According to HSE, In-site Fe (Fe(In)) in bixbyite indium(III) oxide (charge +2, spin 3/2, on the In site with 6 O at a mean 2.18 Å, about S6 symmetry, nucleus: In with 6 O at 2.10 to 2.33 Å, 3.33 Å from the atom with the most spin, mean of 6 alike) (remark: the isotropic part lacks core polarization) has a ¹¹⁵In isotropic hyperfine constant of 18.7 MHz and a b(¹¹⁵In) (A∥ = a + 2b) of 1.75 MHz.